DFT results

Formula  Symmetry  Case  Method  Remark  Result
Al5O12Y3 garnet  -  Ca_{Y}  DFT-HSE06  a lower state may be missing; a further charge may be stable; not checked against measurements  highest stable charge 1 e; lowest stable charge -1 e
zinc-blende SiGe  F-43m  Ir on Si's site, an ordered alloy, net spin 1 μB at charge 0 and 0 μB at charge -1  DFT-r2SCAN  the same atoms are lower as another defect; the spin is unsure  mass-weighted displacement ΔQ between the charge states (0/-1) 2.99 amu^½ Å; largest displacement of an atom between the charge states (0/-1) 0.13 Å
H2O2(ads) → OOH(ads) + H(ads) on MeCp-covered Ir(111) (1.9 MeCp/nm²)  -  1.61 nm² of surface per periodic cell  harmonic transition-state theory on rev-vdW-DF2  this method missed its lab check on clean surfaces' barriers  log10 of the forward rate constant in s⁻¹ (200 °C) 9.9; log10 of the forward rate constant in s⁻¹ (300 °C) 10.4; log10 of the forward rate constant in s⁻¹ (400 °C) 10.7
gas-phase ligand exchange Sc(MeCp)3 + AlCl3 → Sc(MeCp)2Cl + Al(MeCp)Cl2  -  -  PBE0-D3(BJ)//ωB97X-D3(BJ)  not checked against measurements  transition-state enthalpy at 298 K (relative to the separated reactants, singlet path, step 1 of 2) -97.6 kJ/mol
ruthenium silicide RuSi  Pm-3m  aluminum diffusion via vacancies, occupying the Ru lattice site, associated with a missing Ru atom  RPBE on r2SCAN geometries  the same calculation in r2SCAN missed its lab check; may not be converged with the cell's size; an upper bound  activation energy of diffusion at a fixed vacancy concentration 3.25 eV
Cl-terminated Si(100)-(2×1) (one Cl per dimer atom)  -  etch step (*Si)2(*SiCl)CCl + HCl(g) → (*Si)2CHCl + *SiCl2 (HCl breaking the C-Si dimer bond; C in place of the reacting Si atom), computational cell spanning 1.18 nm² in the surface plane  transition-state theory on HSE06-D3(BJ)//r2SCAN+rVV10 with a ωB97M-V cluster correction  r2SCAN+rVV10 missed its lab check on barriers; a lower path may exist  log10 of the rate of crossing the barrier in s⁻¹ (from the gas at 1 Torr, per free site, 25 °C) -29.9; log10 of the rate of crossing the barrier in s⁻¹ (from the gas at 1 Torr, per free site, 250 °C) -15.7; log10 of the rate of crossing the barrier in s⁻¹ (from the gas at 1 Torr, per free site, 600 °C) -8.0; log10 of the rate constant of crossing the barrier in s⁻¹ (from the adsorbed state, 25 °C) -23.4
amorphous Ga-Zn oxide (Ga:Zn = 2:1)  -  Ga atom (with a share of the trapped electrons; neighbours O at 1.85, 1.88 and 1.90 Å; nearest metal Zn at 2.49 Å; 4.39 Å from the defect) at interstitial H (charge -1; as a hydroxyl; nearest metals Ga at 2.3 Å, Zn at 2.4 Å, Ga at 2.5 Å, Ga at 2.5 Å and Zn at 2.7 Å)  DFT-r2SCAN  a learned potential made the glass; metals trap two of the electrons; includes a lasting rearrangement of the glass  gain of s electrons in the atom's sphere (relative to the same atom without the defect) 0.07
Si–C bond cleavage in the SiC or SiCO cluster model SiF3-CH2Si(OH)3 by HF2⁻ in aqueous solution  -  3 additional explicit H₂O, etchant at 1 mol L⁻¹, associative reaction path  LC-ωPBE-D3(BJ)/SMD//B3LYP-D4  this method missed its lab check  Gibbs energy of the reactant complex relative to the separated reactants (25 °C) 12.5 kJ/mol; Gibbs energy of the first transition state relative to the separated reactants (Si-F forms and H transfer, 25 °C) 22.6 kJ/mol; Gibbs energy of the first intermediate relative to the separated reactants (adduct, 25 °C) -5.3 kJ/mol; Gibbs energy of the second transition state relative to the separated reactants (Si-F forms and H transfer, 25 °C) 35.4 kJ/mol; Gibbs energy of the second intermediate relative to the separated reactants (adduct, 25 °C) 18.8 kJ/mol; Gibbs energy of the third transition state relative to the separated reactants (Si-C breaks and 3 H transfers, 25 °C) 105.7 kJ/mol
α-Al2O3  R-3c  La on Al's site next to La on Al's site, in its lowest form at each charge  DFT-r2SCAN  not checked against measurements  relaxation volume (charge +1, Fermi level at the valence band top) 35.3 Å³; relaxation volume (charge +1, Fermi level at the conduction band bottom) 43.2 Å³
β-Ga2O3  C2/m  In on Ga's site next to Li on Ga's site, charge -1, spin 1/2, on the Ga site with 4 O at a mean 1.84 Å and the Ga site with 6 O at a mean 2.00 Å, about C1 symmetry, nucleus: Ga with 4 O at 1.78 to 1.88 Å, 3.23 Å from the atom with the most spin  DD-PBE0 on HSE06 geometries  -  net spin on the atom (in its Voronoi cell) -0.001 electrons
polar o-HfO2 co-doped on the cation sublattice with Y (12.5%) and Mo (6.25%)  -  fully relaxed, one Hf26Y4Mo2O64 SQS, uniform shift-across (SA) switching path through Pbcm, O passing through the cation planes  DFT (LDA)  not checked against measurements  energy of the reversed state relative to the start, with the dopants left in place 2.3 meV per formula unit; spontaneous polarization (half the charge switched along c) 70.2 μC/cm²
3C-SiC  F-43m  Te on Si's site next to a vacancy of Si, in the lowest form on its migration path  DFT-r2SCAN  a rival form or path lies close; not checked against measurements  lowest principal value of the elastic dipole (positive if it expands the crystal) (charge +1, Fermi level at the valence band top) -23.6 eV; middle principal value of the elastic dipole (positive if it expands the crystal) (charge +1, Fermi level at the valence band top) 4.8 eV; highest principal value of the elastic dipole (positive if it expands the crystal) (charge +1, Fermi level at the valence band top) 13.3 eV
fluorinated anatase TiO2(101), with 10.3 F per nm²  -  reaction Ti(Me2amd)* + 3 F* → Ti vacancy + TiF3(Me2amd)(g) (Me2amd = N,N'-dimethylacetamidinate) at a top Ti atom (originally bonded to 4 O and 2 F), 1.16 nm² cell  rev-vdW-DF2//r2SCAN+rVV10  not checked against measurements  desorption energy of the etch product 3.02 eV
aqueous-phase reaction SiH3-SiH3 + OH⁻ (Si–Si cleavage, Si cluster model)  -  6 additional explicit H₂O, etchant at 1 mol L⁻¹, associative reaction path  ωB97M-V/SMD//B3LYP-D4  this method missed its lab check  Gibbs energy of the product complex relative to the separated reactants (25 °C) -82.6 kJ/mol
the reaction Al(EtCp)Cl2* → AlCl2* + (EtCp)* on Al/Ru-terminated RuAl(110)  -  -  harmonic transition-state theory on optB88-vdW//rev-vdW-DF2  the same calculation in rev-vdW-DF2 missed its lab check on barriers; an adsorbate's ring lies on the surface, and has nearly left its metal  log10 of the forward rate constant in s⁻¹ (200 °C) 9.5; log10 of the forward rate constant in s⁻¹ (300 °C) 10.2; log10 of the forward rate constant in s⁻¹ (400 °C) 10.7
(0001)-oriented hexagonal La2O3 with a hydroxylated surface carrying 10.0 OH sites per nm²  -  Cl atom (bonded to La of the surface; accepting 3 H bonds from O) of reacted Cl2 (split into 2 × Cl (on La)), at a coverage of 0.83/nm²  HSE06 ΔSCF on r2SCAN+rVV10 geometries  its lab check passed, but had no case like this; one of several forms of this termination; the surface is metastable, as it has a lower form; other products may be lower; a little less sure, as it converged slowly  core-level Cl 2p3/2 binding energy (from the vacuum level of the adsorbate-free surface, calibrated to one measured line) 201.01 eV